W3O8 [P21], temperature: 300 | r²SCAN+U (remark: without scattering by spins) | maximum directional κL at 300 K from the r2SCAN+U phonon Boltzmann transport equation 0.86 W/m·K | orientation-averaged κph at 300 K with all elements monoisotopic (Boltzmann transport, r2SCAN with a Hubbard U correction) 0.84 W/m·K | r2SCAN+U phonon thermal conductivity in the a direction at 300 K from Boltzmann transport theory 0.84 W/m·K | b-axis κL at 300 K from the phonon BTE with r2SCAN+U 0.86 W/m·K | c-axis lattice thermal conductivity at 300 K from the Boltzmann transport equation with r2SCAN+U 0.82 W/m·K
Li3Cu3Mg15Ni16TaO38 [R3], temperature: 300 | r²SCAN+U (remark: without scattering by spins) | maximum directional κL at 300 K from the r2SCAN+U phonon Boltzmann transport equation 6.40 W/m·K | orientation-averaged κph at 300 K with all elements monoisotopic (Boltzmann transport, r2SCAN with a Hubbard U correction) 5.90 W/m·K | r2SCAN+U phonon thermal conductivity in the a direction at 300 K from Boltzmann transport theory 5.62 W/m·K | b-axis κL at 300 K from the phonon BTE with r2SCAN+U 5.62 W/m·K | c-axis lattice thermal conductivity at 300 K from the Boltzmann transport equation with r2SCAN+U 6.40 W/m·K
CuKO2 [Cmcm], temperature: 300 | r²SCAN+U | maximum directional κL at 300 K from the r2SCAN+U phonon Boltzmann transport equation 13.25 W/m·K | orientation-averaged κph at 300 K with all elements monoisotopic (Boltzmann transport, r2SCAN with a Hubbard U correction) 6.31 W/m·K | four-phonon contribution to the total scattering rate of heat-carrying phonons at 300 K (BTE, r2SCAN+U) 15.3 % | MFP above which phonons contribute half of κL at 300 K from the Boltzmann transport equation with r²SCAN+U 8.2 nm | r2SCAN+U phonon thermal conductivity in the a direction at 300 K from Boltzmann transport theory 2.06 W/m·K | b-axis κL at 300 K from the phonon BTE with r2SCAN+U 3.36 W/m·K
WCu3O6 [Pa-3], temperature: 300 | r²SCAN+U (remark: without scattering by spins) | maximum directional κL at 300 K from the r2SCAN+U phonon Boltzmann transport equation 1.58 W/m·K | orientation-averaged κph at 300 K with all elements monoisotopic (Boltzmann transport, r2SCAN with a Hubbard U correction) 1.58 W/m·K | r2SCAN+U phonon thermal conductivity in the a direction at 300 K from Boltzmann transport theory 1.58 W/m·K | b-axis κL at 300 K from the phonon BTE with r2SCAN+U 1.58 W/m·K | c-axis lattice thermal conductivity at 300 K from the Boltzmann transport equation with r2SCAN+U 1.58 W/m·K
calcite-type FeBO3 [R-3c], temperature: 300, grain: 20 | r²SCAN+U (remark: without scattering by spins) | maximum directional κL at 300 K from the r2SCAN+U phonon Boltzmann transport equation 17.58 W/m·K | orientation-averaged κph at 300 K with all elements monoisotopic (Boltzmann transport, r2SCAN with a Hubbard U correction) 17.30 W/m·K | r2SCAN+U phonon thermal conductivity in the a direction at 300 K from Boltzmann transport theory 17.58 W/m·K | b-axis κL at 300 K from the phonon BTE with r2SCAN+U 17.58 W/m·K | c-axis lattice thermal conductivity at 300 K from the Boltzmann transport equation with r2SCAN+U 16.00 W/m·K
ZnMnIn4O8 [F-43m], temperature: 300, grain: 50 | r²SCAN+U (remark: without scattering by spins) | maximum directional κL at 300 K from the r2SCAN+U phonon Boltzmann transport equation 15.23 W/m·K | orientation-averaged κph at 300 K with all elements monoisotopic (Boltzmann transport, r2SCAN with a Hubbard U correction) 15.32 W/m·K | r2SCAN+U phonon thermal conductivity in the a direction at 300 K from Boltzmann transport theory 15.23 W/m·K | b-axis κL at 300 K from the phonon BTE with r2SCAN+U 15.23 W/m·K | c-axis lattice thermal conductivity at 300 K from the Boltzmann transport equation with r2SCAN+U 15.23 W/m·K
Ni6SiO8 [Fm-3m], temperature: 300 | r²SCAN+U (remark: without scattering by spins) | maximum directional κL at 300 K from the r2SCAN+U phonon Boltzmann transport equation 16.29 W/m·K | orientation-averaged κph at 300 K with all elements monoisotopic (Boltzmann transport, r2SCAN with a Hubbard U correction) 16.63 W/m·K | r2SCAN+U phonon thermal conductivity in the a direction at 300 K from Boltzmann transport theory 16.29 W/m·K | b-axis κL at 300 K from the phonon BTE with r2SCAN+U 16.29 W/m·K | c-axis lattice thermal conductivity at 300 K from the Boltzmann transport equation with r2SCAN+U 16.29 W/m·K
V3Ni2BiAg2O12 [I41/acd], temperature: 300 | r²SCAN+U (remark: without scattering by spins) | maximum directional κL at 300 K from the r2SCAN+U phonon Boltzmann transport equation 1.07 W/m·K | orientation-averaged κph at 300 K with all elements monoisotopic (Boltzmann transport, r2SCAN with a Hubbard U correction) 1.06 W/m·K | r2SCAN+U phonon thermal conductivity in the a direction at 300 K from Boltzmann transport theory 1.07 W/m·K | b-axis κL at 300 K from the phonon BTE with r2SCAN+U 1.07 W/m·K | c-axis lattice thermal conductivity at 300 K from the Boltzmann transport equation with r2SCAN+U 1.05 W/m·K